Relaxed structures from a DFT study of these cases:
- a Si dangling bond (backed by two Si and one O) with added O near the interface of HfO2/SiO2 on Si(001)
- a Si dangling bond (backed by two Si and one O) near the interface of HfO2/SiO2 on Si(001)

They can include metastable forms and reference structures, such as a clean host or a free molecule. Learned potentials proposed many of the starting structures, and made any amorphous part.

A periodic cell (H3Hf33O131Si122, net moment 1 μB), relaxed in HSE06:
289
Lattice="10.8885 0 0 0 10.8885 0 1.0762 -0.3654 37.9438" pbc="T T T"
O 3.001 8.262 0.025
O 2.839 2.728 0.184
O 8.318 8.1 0.234
Si 4.132 9.42 0.243
Si 4.028 3.841 0.286
Si 9.455 9.26 0.262
Si 1.595 1.714 0.407
Si 1.994 7.04 0.377
Si 7.185 6.976 0.482
Si 7.513 1.793 0.571
Si 9.173 3.572 0.625
Si 0.231 8.136 1.545
Si 2.825 0.03 1.625
Si 5.666 2.762 1.648
Si 8.472 0.007 1.713
Si 3.021 5.45 1.717
Si 5.607 8.196 1.738
Si 8.294 5.382 1.817
Si 0.095 2.747 1.869
Si 4.266 1.361 2.967
Si 9.774 6.793 2.996
Si 1.521 9.517 2.994
Si 7.017 9.562 3.032
Si 1.561 4.144 3.064
Si 4.331 6.798 3.117
Si 9.771 1.276 3.193
Si 6.908 4.09 3.155
Si 5.622 0.018 4.381
Si 2.922 2.726 4.376
Si 8.337 2.696 4.437
Si 0.202 5.475 4.434
Si 2.899 8.178 4.386
Si 8.392 8.158 4.368
Si 5.633 5.458 4.532
Si 0.249 10.826 4.495
Si 1.599 1.361 5.783
Si 6.972 1.352 5.777
Si 4.242 4.071 5.798
Si 9.723 4.079 5.766
Si 1.556 6.83 5.775
Si 7.047 6.827 5.797
Si 4.276 9.533 5.755
Si 9.725 9.488 5.792
Si 8.353 -0.011 7.109
Si 0.205 2.719 7.125
Si 5.629 2.72 7.133
Si 2.899 5.461 7.13
Si 5.652 8.182 7.131
Si 2.944 0.008 7.154
Si 8.384 5.439 7.156
Si 11.084 8.146 7.157
Si 4.306 1.371 8.517
Si 9.708 1.353 8.468
Si 1.551 4.105 8.483
Si 6.991 4.073 8.489
Si 4.285 6.8 8.483
Si 9.735 6.797 8.529
Si 1.561 9.518 8.489
Si 7.018 9.537 8.496
Si 11.048 -0.03 9.817
Si 8.339 2.699 9.843
Si 2.946 2.777 9.827
Si 5.64 5.438 9.849
Si 2.943 8.173 9.847
Si 5.686 0.016 9.86
Si 11.09 5.434 9.876
Si 8.358 8.168 9.868
Si 1.553 1.371 11.06
Si 9.675 4.077 11.185
Si 1.577 6.814 11.206
Si 6.979 6.808 11.209
Si 4.346 9.528 11.188
Si 7.018 1.351 11.277
Si 4.308 4.098 11.26
Si 9.698 9.529 11.253
Si 2.96 0.08 12.388
Si 11.052 2.646 12.418
Si 5.668 2.723 12.644
Si 2.96 5.511 12.591
Si 8.33 5.456 12.56
Si 5.673 8.174 12.619
Si 11.102 8.167 12.563
Si 8.322 -0.048 12.682
Si 1.523 4.035 13.689
Si 1.662 9.6 13.73
Si 4.271 1.306 13.916
Si 9.776 1.316 13.912
Si 9.723 6.81 13.914
Si 7.004 4.116 14.011
Si 4.248 6.914 14.037
Si 6.997 9.471 14.139
Si 2.615 2.515 15.049
Si 10.926 5.174 15.047
Si 0.553 0.179 15.145
Si 8.716 2.96 15.169
Si 3.275 8.772 15.203
Si 5.09 10.393 15.216
Si 5.847 5.761 15.301
Si 8.237 7.841 15.45
O 1.557 1.389 15.576
O 9.831 4.078 15.639
O 7.056 6.761 15.743
H 0.823 5.795 16.135
O 3.032 3.331 16.388
O 8.166 2.191 16.5
O 11.203 10.25 16.546
H 5.367 -0.066 16.616
O 5.115 5.404 16.709
O 2.493 8.662 16.671
O 8.909 8.095 16.934
Si 1.288 9.37 17.521
Si 2.576 3.39 17.939
O 6.466 3.546 17.878
Si 7.854 2.724 17.995
O 10.036 5.928 17.978
O 1.059 3.995 18.066
Si 5.308 4.646 18.113
Si 9.789 7.516 18.181
O 11.226 8.255 18.201
O 2.655 1.908 18.549
O 9.214 3.492 18.469
O 3.818 4.211 18.61
Si 10.493 4.508 18.635
O 1.964 10.271 18.679
O 7.456 1.514 18.961
O 5.939 5.566 19.286
Si 2.059 0.771 19.512
O 9.02 7.763 19.613
O 11.444 1.274 19.883
O 6.659 10.09 19.971
Si 7.526 0.559 20.249
O 10.703 4.745 20.205
O 9.12 0.271 20.439
Si 6.376 5.199 20.804
O 2.927 0.61 20.856
Si 10.383 1.043 21.052
O 7.816 4.544 21.084
Si 9.196 8.001 21.213
Hf 5.992 8.813 21.299
O 5.27 4.178 21.437
O 6.371 6.675 21.495
O 7.068 1.221 21.637
O 10.358 8.957 21.602
O 3.243 5.781 21.668
Hf 9.707 4.478 21.824
O 10.029 2.428 21.89
O 4.147 8.249 21.867
O 7.851 8.572 22.029
O 9.311 6.588 22.058
O 1.554 7.725 22.149
O 2.847 3.17 22.173
Si 3.88 4.392 22.197
O 11.033 0.293 22.332
Si 3.014 7.212 22.369
O 5.409 10.278 22.577
Hf 3.135 1.057 22.773
O 11.272 4.82 23.145
Hf 0.695 9.254 23.126
Hf 7.575 6.655 23.321
O 2.591 9.98 23.276
Hf 6.576 0.866 23.528
O 4.888 1.956 23.573
O 1.581 1.837 23.715
O 3.835 4.625 23.849
O 6.467 5.031 23.823
O 8.851 4.884 23.939
Hf 10.433 1.562 23.95
O 8.403 2.003 24
O 3.348 7.236 24.04
O 5.877 7.63 24.036
Hf 4.439 9.217 24.129
Hf 1.839 3.848 24.176
Hf 10.421 6.051 24.728
O 11.458 7.848 24.657
O 10.638 10.631 24.732
O 8.724 7.457 24.779
O 6.218 10.173 24.895
Hf 7.494 3.628 25.014
Hf 5.04 5.94 24.989
O 3.711 0.347 25.064
O 11.003 3.081 25.258
O 6.572 1.697 25.526
O 1.373 5.503 25.45
Hf 4.535 2.206 25.708
O 2.711 3.023 25.889
O 5.58 4.027 25.928
Hf 2.153 7.334 26.008
O 3.707 8.791 26.025
O 6.695 6.287 26.327
O 3.751 6.046 26.504
O 8.609 9.783 26.519
O 9.786 6.015 26.603
Hf 6.825 -0.23 26.758
Hf 8.301 7.597 26.783
Hf 10.527 10.445 26.788
O 1.459 0.789 26.856
O 7.983 3.772 26.907
O 1.281 9.137 26.87
Hf 3.02 10.486 26.914
O 9.931 1.472 27.043
Hf 0.938 2.727 27.163
O 4.691 0.913 27.346
O 6.508 8.84 27.567
Hf 6.51 4.935 27.898
O 9.975 7.949 28.02
O 1.94 6.917 28.062
O 7.26 1.156 28.181
O 10.386 3.931 28.198
O 2.243 3.804 28.317
Hf 8.872 2.516 28.378
O 4.91 3.696 28.468
Hf 3.379 5.487 28.491
O 8.027 6.189 28.541
Hf 9.959 5.875 28.747
O 5.217 6.415 28.844
O 2.778 9.729 28.872
O 10.626 10.343 28.866
Hf 0.835 8.527 28.974
Hf 5.596 1.895 29.206
O 0.929 1.886 29.353
O 7.3 3.483 29.408
Hf 5.769 8.351 29.399
O 5.404 10.502 29.65
O 3.731 1.523 29.899
O 11.07 6.954 30.109
Hf 2.36 2.991 30.202
O 9.276 1.89 30.261
O 2.896 5.128 30.373
O 7.38 8.218 30.379
Hf 3.609 10.381 30.528
Hf 10.898 0.502 30.579
O 9.549 4.667 30.755
O 4.424 8.505 30.91
O 0.916 9.375 30.878
O 5.858 2.507 31.244
Hf 7.934 3.256 31.398
O 1.944 0.865 31.604
O 1.073 3.706 31.661
Si 7.723 8.419 31.943
Si 10.594 4.515 31.967
O 3.519 3.409 32.054
O 7.073 4.933 32.09
Hf 11.174 7.882 32.14
O 9.185 7.862 32.194
O 9.888 0.106 32.267
O 2.416 7.236 32.268
O 7.476 9.965 32.309
Si 4.831 2.611 32.511
Hf 2.533 5.212 32.458
O 7.828 1.717 32.618
O 11.256 5.832 32.609
O 3.208 9.856 32.701
O 6.523 7.599 32.764
Si 8.421 0.258 32.921
O 4.246 1.135 32.874
Si 2.74 0.489 32.994
O 4.737 5.973 32.956
Hf 4.07 7.981 32.988
O 9.79 3.609 33.079
Si 6.386 5.953 33.1
O 5.421 3.317 33.853
O 11.19 8.712 33.941
O 1.917 0.793 34.311
O 2.437 5.214 34.421
O 8.284 0.072 34.537
O 7.19 5.839 34.514
Si 9.989 3.437 34.737
O 3.408 7.626 34.826
O 11.515 2.89 35.099
O 8.799 2.502 35.236
O 9.632 4.904 35.301
O 9.264 7.453 35.258
Si 1.958 1.954 35.449
O 3.492 2.521 35.35
Si 5.119 2.784 35.379
Si 2.442 6.461 35.442
Si 10.753 8.131 35.369
O 6.23 1.598 35.518
Si 8.484 6.055 35.478
Si 7.824 1.229 35.561
O 11.826 6.985 35.746
O 5.419 3.788 36.635
O 10.796 9.207 36.618
O 1.861 1.258 36.913
O 2.872 5.899 36.909
O 7.865 5.982 36.98
O 5.912 9.735 37.004
O 8.231 0.82 37.054
H 10.736 3.634 37.243

A periodic cell (H3Hf33O131Si122, net moment 1 μB), relaxed in HSE06:
289
Lattice="10.8885 0 0 0 10.8885 0 1.0762 -0.3654 37.9438" pbc="T T T"
O 2.805 2.819 0.207
Si 4.053 3.865 0.246
Si 9.438 9.212 0.186
Si 4.285 9.547 0.227
Si 2.184 7.173 0.266
O 8.332 8.03 0.259
Si 1.587 1.757 0.369
Si 7.444 1.858 0.479
Si 9.182 3.587 0.523
Si 7.207 6.884 0.464
Si 0.323 8.178 1.446
Si 2.908 0.101 1.521
Si 8.468 0.044 1.591
Si 5.669 8.231 1.649
Si 5.689 2.837 1.688
Si 3.088 5.534 1.671
Si 0.091 2.79 1.808
Si 8.359 5.365 1.8
Si 4.29 1.41 2.944
Si 9.854 6.821 2.914
Si 1.59 9.575 2.901
Si 1.583 4.205 2.979
Si 7.067 9.592 2.961
Si 9.768 1.306 3.107
Si 4.387 6.866 3.074
Si 6.956 4.139 3.166
Si 5.664 0.045 4.331
Si 2.942 2.787 4.324
Si 2.937 8.232 4.335
Si 8.453 8.195 4.296
Si 0.284 -0.02 4.403
Si 8.371 2.714 4.414
Si 0.249 5.516 4.392
Si 5.675 5.528 4.508
Si 1.616 1.409 5.719
Si 7.002 1.376 5.743
Si 4.274 4.123 5.748
Si 9.763 4.116 5.72
Si 1.599 6.876 5.727
Si 9.776 9.528 5.724
Si 4.314 9.576 5.711
Si 7.102 6.884 5.755
Si 8.397 0.015 7.067
Si 2.969 0.055 7.102
Si 0.237 2.756 7.09
Si 5.655 2.759 7.09
Si 2.935 5.504 7.095
Si 8.421 5.477 7.116
Si 0.232 8.188 7.113
Si 5.693 8.226 7.095
Si 9.739 1.388 8.429
Si 1.584 4.144 8.446
Si 7.022 4.111 8.447
Si 4.324 6.841 8.445
Si 1.595 9.56 8.445
Si 4.329 1.411 8.474
Si 9.77 6.836 8.488
Si 7.056 9.575 8.461
Si 11.079 0.005 9.786
Si 5.714 0.055 9.823
Si 8.367 2.734 9.811
Si 2.973 2.813 9.799
Si 5.671 5.471 9.82
Si 11.12 5.469 9.844
Si 2.975 8.212 9.813
Si 8.389 8.199 9.839
Si 1.58 1.406 11.032
Si 7.043 1.387 11.245
Si 4.337 4.133 11.232
Si 9.703 4.112 11.155
Si 1.608 6.849 11.172
Si 7.009 6.838 11.184
Si 4.378 9.563 11.157
Si 9.727 9.562 11.223
Si 2.987 0.114 12.365
Si 11.076 2.679 12.399
Si 8.355 5.483 12.545
Si 11.127 8.194 12.538
Si 5.693 2.756 12.622
Si 2.984 5.545 12.568
Si 5.7 8.204 12.598
Si 8.345 -0.018 12.653
Si 1.546 4.07 13.67
Si 1.688 9.628 13.699
Si 4.293 1.341 13.896
Si 9.795 1.345 13.887
Si 9.748 6.84 13.896
Si 7.027 4.143 13.997
Si 4.272 6.945 14.017
Si 7.023 9.5 14.117
Si 2.632 2.547 15.04
Si 10.947 5.2 15.037
Si 0.571 0.199 15.12
Si 8.732 2.977 15.167
Si 3.295 8.805 15.186
Si 5.115 10.426 15.194
Si 5.865 5.786 15.295
Si 8.264 7.869 15.443
O 1.574 1.411 15.535
O 9.85 4.1 15.609
O 7.076 6.791 15.708
H 0.839 5.819 16.127
O 3.03 3.351 16.384
O 8.188 2.203 16.49
O 11.221 10.268 16.514
H 5.398 -0.033 16.592
O 2.51 8.695 16.645
O 5.138 5.431 16.7
O 8.927 8.116 16.922
Si 1.303 9.398 17.508
O 6.472 3.554 17.835
Si 2.576 3.413 17.943
Si 7.862 2.736 17.994
O 10.048 5.952 17.971
O 1.064 4.027 18.058
Si 5.326 4.66 18.108
Si 9.804 7.539 18.184
O 11.244 8.277 18.173
O 9.219 3.518 18.445
O 2.644 1.934 18.553
O 3.83 4.232 18.591
Si 10.496 4.532 18.645
O 1.976 10.304 18.655
O 7.458 1.534 18.963
O 5.964 5.564 19.279
Si 2.057 0.791 19.523
O 9.039 7.797 19.607
O 11.437 1.272 19.889
O 6.645 10.11 19.978
O 10.7 4.759 20.209
Si 7.517 0.576 20.261
O 9.112 0.288 20.444
Si 6.384 5.211 20.812
O 2.929 0.621 20.857
Si 10.377 1.054 21.068
O 7.819 4.544 21.079
Si 9.198 8.021 21.218
Hf 5.982 8.834 21.322
O 5.264 4.198 21.433
O 6.38 6.691 21.487
O 7.055 1.239 21.645
O 10.366 8.968 21.612
O 3.235 5.793 21.674
Hf 9.707 4.49 21.846
O 4.135 8.254 21.834
O 10.03 2.444 21.892
O 9.3 6.599 22.042
O 7.854 8.595 22.028
O 2.853 3.177 22.174
Si 3.877 4.407 22.204
O 1.548 7.733 22.171
O 11.021 0.301 22.348
Si 3.013 7.226 22.376
O 5.393 10.295 22.596
Hf 3.136 1.067 22.786
O 11.277 4.837 23.152
Hf 0.692 9.263 23.153
Hf 7.577 6.675 23.329
O 2.59 9.989 23.282
Hf 6.574 0.879 23.547
O 4.881 1.963 23.589
O 1.58 1.847 23.718
O 6.47 5.051 23.818
O 3.833 4.641 23.853
O 8.855 4.899 23.935
Hf 10.433 1.563 23.977
O 8.403 2.012 24.005
O 3.358 7.258 24.046
O 5.878 7.654 24.029
Hf 1.84 3.858 24.19
Hf 4.43 9.239 24.162
Hf 10.424 6.061 24.746
O 11.465 7.856 24.682
O 8.735 7.472 24.776
O 10.651 10.64 24.756
O 6.215 10.187 24.911
Hf 7.493 3.641 25.026
Hf 5.042 5.953 24.994
O 3.701 0.349 25.084
O 11.004 3.094 25.263
O 6.572 1.71 25.532
O 1.376 5.511 25.468
Hf 4.532 2.214 25.728
O 2.71 3.033 25.896
O 5.58 4.036 25.911
Hf 2.156 7.338 26.046
O 3.706 8.8 26.055
O 6.703 6.29 26.319
O 3.759 6.047 26.519
O 8.612 9.797 26.523
O 9.773 6.019 26.61
Hf 6.825 -0.23 26.78
Hf 8.305 7.609 26.788
Hf 10.522 10.466 26.837
O 1.46 0.802 26.883
O 7.984 3.782 26.915
O 1.277 9.147 26.902
O 9.924 1.494 27.05
Hf 3.01 10.492 26.951
Hf 0.923 2.736 27.178
O 4.698 0.913 27.352
O 6.539 8.823 27.573
Hf 6.51 4.945 27.906
O 9.97 7.948 28.038
O 1.957 6.925 28.091
O 7.268 1.167 28.177
O 10.381 3.941 28.186
O 2.235 3.788 28.337
Hf 8.874 2.527 28.413
O 4.902 3.691 28.425
Hf 3.383 5.477 28.514
O 8.003 6.233 28.556
Hf 9.939 5.871 28.768
O 5.228 6.402 28.866
O 2.735 9.754 28.92
O 10.591 10.353 28.895
Hf 11.694 8.547 29.005
Hf 5.606 1.923 29.19
O 0.866 1.881 29.401
O 7.275 3.482 29.403
Hf 5.852 8.341 29.426
O 5.429 10.474 29.615
O 3.739 1.505 29.882
O 11.086 6.924 30.112
Hf 2.339 2.93 30.206
O 9.211 1.884 30.3
O 2.943 5.058 30.397
O 7.417 8.358 30.475
Hf 3.66 10.385 30.525
Hf 10.818 0.483 30.708
O 9.557 4.685 30.676
O 4.448 8.486 30.88
O 11.667 9.355 30.928
O 5.818 2.518 31.225
Hf 7.909 3.187 31.45
O 1.916 0.839 31.607
O 1.063 3.672 31.646
Si 10.574 4.484 31.898
O 3.496 3.327 32.137
O 7.108 4.927 32.098
Hf 11.139 7.795 32.128
Si 7.78 8.517 32.054
O 2.416 7.166 32.23
O 9.175 7.763 32.241
O 9.891 0.268 32.436
Si 4.828 2.514 32.521
Hf 2.515 5.144 32.452
O 7.715 10.028 32.497
O 11.242 5.754 32.626
O 7.66 1.722 32.696
O 3.152 9.777 32.654
O 4.244 1.01 32.786
O 6.535 7.62 32.797
O 9.717 3.542 32.928
O 4.766 5.938 32.924
Hf 4.086 7.923 32.898
Si 2.718 0.411 32.971
Si 6.41 5.959 33.083
Si 8.471 0.465 33.368
O 5.437 3.082 33.925
O 11.185 8.513 33.977
O 1.974 0.712 34.335
O 2.499 5.232 34.416
Si 9.921 2.976 34.509
O 7.127 5.778 34.541
O 9.32 1.525 34.558
O 7.59 -0.173 34.744
O 3.487 7.665 34.791
O 11.506 2.868 35.012
O 9.198 4.221 35.314
O 9.457 6.923 35.272
Si 1.888 1.927 35.407
O 3.318 2.678 35.351
Si 4.94 2.662 35.418
Si 2.582 6.472 35.418
Si 10.784 7.88 35.375
Si 8.446 5.67 35.474
O 5.51 1.191 35.785
O 1.103 6.948 35.896
Si 6.811 0.237 36.056
O 10.66 9.065 36.528
O 5.469 3.683 36.594
O 1.845 1.241 36.896
O 3.139 5.934 36.861
O 6.173 9.851 36.924
O 7.834 1.031 37.038
O 7.885 5.8 37.011
H 10.766 3.687 37.164
O 4.245 8.049 37.785
